Calculated properties

monoclinic Sr3Ca3Ga4P8 (space group C2) by MACE-MPA-0+D3(BJ) (machine-learned potential) => energy of formation -0.91 eV per atom